First-principles data

Formula, Space group, Functional, Shear modulus [GPa], Young's modulus [GPa]
LaRh3Pb2, P6/mmm, DFT (r2SCAN), 60, 154